Simulation summary

MgWO4 (010) on P (010) by r2SCAN+rVV10 -> interface separation energy 0.346 J m⁻², shortest nearest-neighbour distance across the interface 3.02 Å, interface dipole Δ -0.0728 eV